FeTaSe3 (space group P21/m) / r²SCAN+rVV10 / exfoliation energy normalised by in-plane area: 20.6 meV/Å² / per-atom exfoliation energy: 71 meV per atom / IE (monolayer): 5.36 eV
Cd$_3$SnCl$_8$ (space group R$\bar{3}$m) / r²SCAN+rVV10 / exfoliation energy normalised by in-plane area: 11.7 meV/Å² / per-atom exfoliation energy: 52 meV per atom / IE (monolayer): 6.74 eV
MnSe5 (space group P2/m) / r²SCAN+rVV10 / exfoliation energy normalised by in-plane area: 20.5 meV/Å² / per-atom exfoliation energy: 79 meV per atom / IE (monolayer): 5.70 eV / monolayer electron affinity: 5.03 eV
CH6CaN2O10Re2 (space group P-1) / r²SCAN+rVV10 / exfoliation energy normalised by in-plane area: 24.7 meV/Å² / per-atom exfoliation energy: 35 meV per atom / exfoliation energy without layer relaxation: 36.0 meV/Å²
InSnS$_2$Br (space group P2$_1$/m) / r²SCAN+rVV10 / exfoliation energy normalised by in-plane area: 19.5 meV/Å² / per-atom exfoliation energy: 85 meV per atom / IE (monolayer): 6.42 eV
nickel(II) telluride (NiTe) (space group R$\bar{3}$m) / r²SCAN+rVV10 / exfoliation energy normalised by in-plane area: 36.6 meV/Å² / per-atom exfoliation energy: 116 meV per atom / monolayer DOS at E$_F$: 0.70 per eV per atom / monolayer WF: 4.76 eV / single-layer thickness (outermost atoms, center to center): 3.73 angstrom
NiCo$_3$Se$_8$ (space group C2/m) / r²SCAN+rVV10 / exfoliation energy normalised by in-plane area: 36.3 meV/Å² / per-atom exfoliation energy: 128 meV per atom / exfoliation energy without layer relaxation: 47.9 meV/Å² / E$_{exf}$ (lower-energy stacking): 36.8 meV/Å² / monolayer DOS at E$_F$: 0.56 per eV per atom
HfTe5 (space group Cm) / r²SCAN+rVV10 / exfoliation energy normalised by in-plane area: 18.1 meV/Å² / per-atom exfoliation energy: 83 meV per atom / vacuum level difference between the two sides of the monolayer: 0.02 eV
C4H5CuN2S3 (space group P21/c) / r²SCAN+rVV10 / exfoliation energy normalised by in-plane area: 18.4 meV/Å² / per-atom exfoliation energy: 23 meV per atom / IE (monolayer): 3.83 eV / monolayer electron affinity: 1.87 eV / single-layer thickness (outermost atoms, center to center): 10.35 angstrom
AgBiO2 (space group P21/m) / r²SCAN+rVV10 / exfoliation energy normalised by in-plane area: 35.2 meV/Å² / per-atom exfoliation energy: 101 meV per atom / IE (monolayer): 5.02 eV
PO$_2$ (space group P2$_1$/m) / r²SCAN+rVV10 / exfoliation energy normalised by in-plane area: 20.0 meV/Å² / per-atom exfoliation energy: 48 meV per atom / IE (monolayer): 7.39 eV / monolayer electron affinity: 1.92 eV
In$_2$VCl$_2$F$_2$ (space group C2/m) / r²SCAN+U+rVV10 / exfoliation energy normalised by in-plane area: 16.2 meV/Å² / per-atom exfoliation energy: 51 meV per atom / IE (monolayer): 4.84 eV / monolayer electron affinity: 3.16 eV
PbHgBr$_4$ (space group C2/m) / r²SCAN+rVV10 / exfoliation energy normalised by in-plane area: 11.6 meV/Å² / per-atom exfoliation energy: 60 meV per atom / E$_{exf}$ (lower-energy stacking): 12.1 meV/Å²
IrWSe$_4$ (space group Cm) / r²SCAN+rVV10 / exfoliation energy normalised by in-plane area: 22.2 meV/Å² / per-atom exfoliation energy: 77 meV per atom / vacuum level difference between the two sides of the monolayer: 0.08 eV
CuPSe$_3$ (space group R$\bar{3}$) / r²SCAN+rVV10 / exfoliation energy normalised by in-plane area: 18.4 meV/Å² / per-atom exfoliation energy: 60 meV per atom / E$_{exf}$ (lower-energy stacking): 18.6 meV/Å² / monolayer DOS at E$_F$: 0.41 per eV per atom / monolayer WF: 5.51 eV
CoTaTe$_2$ (space group P2$_1$/c) / r²SCAN+rVV10 / exfoliation energy normalised by in-plane area: 23.4 meV/Å² / per-atom exfoliation energy: 72 meV per atom / monolayer WF: 4.55 eV / single-layer thickness (outermost atoms, center to center): 4.62 angstrom / layer-to-layer distance in the crystal: 7.47 angstrom
CaBrCl (space group P21/m) / r²SCAN+rVV10 / exfoliation energy normalised by in-plane area: 9.4 meV/Å² / per-atom exfoliation energy: 47 meV per atom / E$_{exf}$ (lower-energy stacking): 9.6 meV/Å² / IE (monolayer): 8.09 eV
VBi (space group Pmma) / r²SCAN+rVV10 / exfoliation energy normalised by in-plane area: 30.1 meV/Å² / per-atom exfoliation energy: 87 meV per atom / monolayer DOS at E$_F$: 0.39 per eV per atom / monolayer WF: 4.19 eV / M$_{tot}$ (monolayer): 0.11 μB per formula unit
MnTaSe$_4$ (space group C2/m) / r²SCAN+rVV10 / exfoliation energy normalised by in-plane area: 21.9 meV/Å² / per-atom exfoliation energy: 81 meV per atom / monolayer DOS at E$_F$: 0.32 per eV per atom / monolayer WF: 5.30 eV / M$_{tot}$ (monolayer): 3.87 μB per formula unit
Y$_8$C$_3$S (space group R$\bar{3}$m) / r²SCAN+rVV10 / exfoliation energy normalised by in-plane area: 121.7 meV/Å² / per-atom exfoliation energy: 475 meV per atom / E$_{exf}$ (lower-energy stacking): 121.9 meV/Å² / monolayer DOS at E$_F$: 0.63 per eV per atom / monolayer WF: 3.90 eV
CrZrTe$_4$ (space group P2/m) / r²SCAN+rVV10 / exfoliation energy normalised by in-plane area: 21.1 meV/Å² / per-atom exfoliation energy: 92 meV per atom / monolayer DOS at E$_F$: 0.31 per eV per atom / monolayer WF: 5.40 eV / M$_{tot}$ (monolayer): 2.67 μB per formula unit
SrAsSe$_2$F (space group P4/nmm) / r²SCAN+rVV10 / exfoliation energy normalised by in-plane area: 30.7 meV/Å² / per-atom exfoliation energy: 48 meV per atom / IE (monolayer): 5.69 eV / monolayer electron affinity: 5.41 eV / single-layer thickness (outermost atoms, center to center): 11.23 angstrom
PdIrSe$_4$ (space group P2/m) / r²SCAN+rVV10 / exfoliation energy normalised by in-plane area: 45.6 meV/Å² / per-atom exfoliation energy: 183 meV per atom / monolayer DOS at E$_F$: 0.63 per eV per atom / monolayer WF: 5.68 eV
Ba4PdAg (space group C2/c) / r²SCAN+rVV10 / exfoliation energy normalised by in-plane area: 37.3 meV/Å² / per-atom exfoliation energy: 192 meV per atom / monolayer DOS at E$_F$: 0.85 per eV per atom / monolayer WF: 2.37 eV / single-layer thickness (outermost atoms, center to center): 6.83 angstrom
Zr$_2$PSe$_2$ (space group R$\bar{3}$m) / r²SCAN+rVV10 / exfoliation energy normalised by in-plane area: 22.4 meV/Å² / per-atom exfoliation energy: 54 meV per atom / monolayer DOS at E$_F$: 0.29 per eV per atom / monolayer WF: 5.45 eV / single-layer thickness (outermost atoms, center to center): 6.27 angstrom
C$_7$H$_6$N$_4$NiS$_2$ (space group P2$_1$/c) / r²SCAN+rVV10 / exfoliation energy normalised by in-plane area: 11.2 meV/Å² / per-atom exfoliation energy: 22 meV per atom / IE (monolayer): 5.42 eV / monolayer electron affinity: 3.55 eV
Ca$_2$P$_2$Se$_6$ (space group R$\bar{3}$) / r²SCAN+rVV10 / exfoliation energy normalised by in-plane area: 14.2 meV/Å² / per-atom exfoliation energy: 57 meV per atom / IE (monolayer): 6.69 eV / monolayer electron affinity: 3.88 eV
CrV$_2$Se$_6$ (space group C2/m) / r²SCAN+rVV10 / exfoliation energy normalised by in-plane area: 21.4 meV/Å² / per-atom exfoliation energy: 70 meV per atom / E$_{exf}$ (lower-energy stacking): 21.7 meV/Å² / monolayer DOS at E$_F$: 0.30 per eV per atom / monolayer WF: 5.69 eV
Ni$_2$PTe$_2$ (space group P6$_3$/mmc) / r²SCAN+rVV10 / exfoliation energy normalised by in-plane area: 23.5 meV/Å² / per-atom exfoliation energy: 52 meV per atom / E$_{exf}$ (lower-energy stacking): 28.0 meV/Å² / monolayer DOS at E$_F$: 0.44 per eV per atom / monolayer WF: 4.45 eV
TcOI$_2$ (space group Immm) / r²SCAN+rVV10 / exfoliation energy normalised by in-plane area: 19.0 meV/Å² / per-atom exfoliation energy: 72 meV per atom / monolayer DOS at E$_F$: 0.51 per eV per atom / monolayer WF: 4.92 eV / M$_{tot}$ (monolayer): 0.32 μB per formula unit
ZnSeO$_3$·H$_2$O (space group P2$_1$/c) / r²SCAN+rVV10 / exfoliation energy normalised by in-plane area: 16.3 meV/Å² / per-atom exfoliation energy: 27 meV per atom / IE (monolayer): 6.44 eV / monolayer electron affinity: 1.26 eV
lithium ditellurite (Li$_2$Te$_2$O$_5$) (space group P2$_1$/c) / r²SCAN+rVV10 / exfoliation energy normalised by in-plane area: 24.8 meV/Å² / per-atom exfoliation energy: 39 meV per atom / IE (monolayer): 6.05 eV / monolayer electron affinity: 1.88 eV